Computed values

[PBE0-D3(BJ)//ωB97X-D3(BJ)] homogeneous gas reaction VOCl₃ + HCl → V(OH)Cl₄ (addition route) (remark: not checked against measurements): molar reaction enthalpy ΔrH at T = 298 K = 80.0 kJ/mol
[CCSD(T)//ωB97X-D3(BJ)] gas-phase formation of TiH(CH₃)Cl₂ and SiH₃SiH₂Cl from Ti(CH₃)Cl₃ and Si₂H₆ via ligand exchange (remark: not checked against measurements): molar reaction enthalpy ΔrH at T = 298 K = 112.0 kJ/mol
[PBE0-D3(BJ)] gas-phase reaction AlH2Cl → AlHCl + H (remark: not checked against measurements): enthalpy change for the reaction at 298 K = 330.2 kJ/mol, ΔS_reaction (T = 298 K, P = 1 bar) = 120 J/(mol K)
[ωB97M-V//ωB97X-D3(BJ)] RhCl(PF₃)₂ + H₂O → RhH(OH)Cl(PF₃)₂ (gas phase, oxidative addition) (remark: this method missed its lab check on transition metals' reaction enthalpies; a species has a lower, rearranged form): molar reaction enthalpy ΔrH at T = 298 K = 23.1 kJ/mol, ΔrG(100 °C, 1 bar) = 78.3 kJ/mol, ΔrG(200 °C, 1 bar) = 93.1 kJ/mol, ΔrG(300 °C, 1 bar) = 107.7 kJ/mol, ΔrG(400 °C, 1 bar) = 122.0 kJ/mol
[r2SCAN-D4//PBE0-D3(BJ)] gas-phase reaction CH3CHCHC(CH3)O → CH3C(O)CHCHCH2 + H (remark: not checked against measurements): enthalpy change for the reaction at 298 K = 328.7 kJ/mol
[PBE0-D3(BJ)] the gas-phase reaction Lu(OtBu)3 → Lu(OH)(OtBu)2 + Me2C=CH2 (remark: not checked against measurements): ΔH(298 K) of reaction = 71.4 kJ/mol, entropy of reaction, ΔS_rxn (T = 298 K, P = 1 bar) = 176 J/(mol K)
[PW6B95-D3(BJ)//ωB97X-D3(BJ)] the gas-phase protolysis IrF6 + HCOOH → Ir(HCOO)F5 + HF (remark: the same calculation in ωB97M-V missed its lab check on transition metals' reaction enthalpies; strong spin-orbit coupling is left out): molar reaction enthalpy ΔrH at T = 298 K = 32.4 kJ/mol
[RPBE//PBE0-D3(BJ)] gas-phase reaction Si(CH3)3(N(CH3)2) → Si(CH2)(CH3)(N(CH3)2) + CH4 (remark: not checked against measurements): enthalpy change for the reaction at 298 K = 161.5 kJ/mol